A Si atom (bonded to 1 H at 1.51 Å and 3 Si at 2.35 Å; bonded to the added H; 5.0 Å into the Si from the interface) at a Si vacancy with added 3 H (charge -1; 3.3 Å into the Si from the interface) in a stack of SiO2 on Si(001) (model 3) was studied in PBEsol ΔSCF on HSE06 geometries (remark: atoms' shifts narrowly missed their lab check; one small model of the interface; the frozen core made Si's shifts 12% too large in test molecules), where its Si 2p BE shift (zero at the mean line inside defect-free Si) equals -0.44 eV, its silicon 2p chemical shift excluding final-state screening, referred to the average photoemission line inside the Si without the defect equals -0.53 eV and its Si 2p final-state shift, referenced to the mean peak position in the interior of the pristine Si equals 0.09 eV.

A Si atom (bonded to 4 N at 1.66 to 1.84 Å; 2.9 Å from the defect's centre; 4.5 Å into the amorphous Si3N4 from the other interface) at a Si dangling bond (backed by three N) with Sb in place of the Si (charge 0; 6.6 Å into the amorphous Si3N4 from the interface) in a stack of SiO2/Si3N4 interface was studied in r²SCAN ΔSCF on HSE06 geometries (remark: atoms' shifts narrowly missed their lab check; one small model of the interface; the frozen core made Si's shifts 12% too large in test molecules), where its Si 2p chemical shift from the average binding energy in the bulk-like region of the amorphous Si3N4 in the absence of the defect equals -0.23 eV.

A Si atom (bonded to 4 O at 1.60 to 1.63 Å; bonded to the added O; 1.7 Å into the amorphous SiO2 from the SiO2/HfO2 interface nearest the channel's upper face) at interstitial O (charge -2; 3.1 Å into the amorphous SiO2 from the SiO2/HfO2 interface nearest the channel's upper face) in a stack of HfO2/SiO2 on Si(001) was studied in HSE06 ΔSCF (remark: atoms' shifts narrowly missed their lab check; one small model of the interface; includes a wider rearrangement of the stack; atoms move off their sites; the frozen core made Si's shifts 12% too large in test molecules; includes this model's interface dipole), where its Si 2p BE shift (zero at the mean line inside defect-free Si) equals 2.76 eV.

Within HSE06 ΔSCF on r²SCAN geometries, a nearest-neighbor B_C–P_C pair in 4H-carborundum (4H polytype, charge 0, on the C site with 4 Si at 1.89 Å and the C site with 4 Si at 1.88 to 1.90 Å, atom: Si with 2 C at 1.86 to 1.87 Å, 1 B at 1.89 Å and 1 P at 2.15 Å, 1.9 Å from the defect) (remark: such values missed their lab check; the frozen core may make Si's shifts 10 to 20% too large) is found to have a silicon 2p core-electron binding energy minus its value at the same site in the defect-free lattice of -0.78 eV and a Si 2p core-level binding energy shift relative to the average over Si sites in the perfect crystal of -0.79 eV.

Within r²SCAN ΔSCF on HSE06 geometries, a Si atom (bonded to 2 O at 1.57 to 1.61 Å, 1 H at 1.67 Å and 1 N at 1.68 Å; bonded to the added H; 1.5 Å into the amorphous SiO2 from the interface at the Si face (0001) of 4H-SiC) at an O vacancy with added H (charge +1; 0.8 Å into the amorphous SiO2 from the interface at the Si face (0001) of 4H-SiC) in a stack of nitrided SiO2/4H-SiC (polar faces) (remark: atoms' shifts narrowly missed their lab check; one small model of the interface; a lower structure may be missing; the frozen core made Si's shifts 12% too large in test molecules; includes this model's interface dipole) is found to have a Si 2p core-level shift relative to the mean binding energy inside defect-free 4H-SiC of 2.75 eV.

A nearest-neighbor Al_Si–Si_Hf pair in zircon-type hafnium orthosilicate (charge -1, atom: Si with 5 O at 1.70 to 1.91 Å and 1 Si at 2.55 Å, part of the defect) was studied in PBEsol ΔSCF on r²SCAN geometries (remark: such values missed their lab check; the frozen core may make Si's shifts 10 to 20% too large), where its Si 2p core-level shift (CLS) referenced to the ideal bulk crystal equals 1.64 eV.